Calculated properties

* ZrS2 in P21/c, +0.8% biaxial strain in the (010) plane: PBEsol unit-cell parameter a 6.081 Å, unit-cell edge length b 6.299 Å, c-axis lattice parameter 6.344 Å, density 4.302 g/cm³, mean nearest-neighbour (NN) spacing 2.514 Å, shortest bond length from S to its first coordination sphere 2.463 Å [experimental value: unstrained ZrS2 (P-3m1): density 3.82 g/cm³ (pycnometry)]
* B2 RuNb: r²SCAN (remark: doubtful: the cell is unstable against strain in DFT) elastic modulus C11 125.8 GPa, elastic modulus C12 311.8 GPa, elastic modulus C44 70.20 GPa